Calculated properties

hydroxylated (111) surface of bixbyite-type In2O3 with a bridging OH coverage of 3.4 nm⁻², C atom (in C2H5O; bonded to 2 H, O and C) of the adsorbed product of the step OH* + EtOH → OEt* + H2O, at a coverage of 0.56/nm² / r²SCAN+rVV10 (remark: the product may have lower forms) / minimum C–H bond length: 1.10 Å / longest C–H bond: 1.11 Å / C–O bond length: 1.40 Å / r(C-C): 1.52 Å / Δz above the uppermost heavy atom of the adsorbate-free surface: 1.1 Å